Simulation summary

At the r2SCAN level, the Hf PKA in hafnium oxide (HfO2) (monoclinic baddeleyite, a < b < c, β = 99°, 7-fold coordinated by O, 192-atom cell at 0 K, recoil about 3° off [001] and 31° from the nearest bond direction, path passing 1.1 Å from the O atom 1.8 Å ahead, single trajectory at 39.1 eV recoil energy) (remark: not checked against measurements) shows a stored defect energy after relaxation of 9.94 eV.